DFT-r2SCAN predicts that S-doped GaAlAs₂ (P-4m2, 3.12% of As sites substituted, 6.8×10²⁰ cm⁻³) (ordered alloy, periodically repeated neutral dopants, lattice constants fixed at the undoped r2SCAN values, no SOC) (remark: not checked against measurements) has an energy of the conduction valley at Γ relative to the band edge (undoped host) of 0.074 eV, a change on doping in the energy of the conduction valley at Γ relative to the band edge of -0.027 eV, an energy of the conduction valley at 0.94 of the way from Γ to M relative to the band edge (undoped host) of 0.304 eV and a change on doping in the energy of the conduction valley at 0.94 of the way from Γ to M relative to the band edge of 0.031 eV.

DFT-r2SCAN predicts that GaAlAs2 (P-4m2) with O on 6.25% of the As sites (1.4×10²¹ cm⁻³) (ordered alloy, periodic array of neutral dopants, at the undoped r2SCAN lattice, site symmetry mm2, no spin-orbit coupling) (remark: not checked against measurements; another form is close in energy, and other methods may prefer it) has an energy of the conduction valley at Γ relative to the band edge (undoped host) of 0.074 eV and an energy of the conduction valley at 0.94 of the way from Γ to M relative to the band edge (undoped host) of 0.303 eV.